Calculated properties

CsCu₃Co₄Mn₂O₁₂ (space group P-1) | r²SCAN+U (remark: the magnetic order is undecided) | net magnetization: 0.3 μB/atom